DFT results

1. fluorinated m-HfO2(-111) with 18.3 F/nm², reaction Hf* + 4 F* + 2 Hhfac(g) → Hf vacancy + HfF2(hfac)2(g) + 2 HF(g) at a top Hf atom (originally bonded to 6 F; already out on the surface, 6.3 Å from its lattice site), on a reconstructed surface, cell area 1.31 nm²: ωB97M-V//r2SCAN+rVV10 (remark: r2SCAN+rVV10 missed its lab check on which materials etch; the surface has many rebuilt forms, and lower ones may exist; the surface is metastable, as it has a lower form) overall reaction energy per atom removed 1.95 eV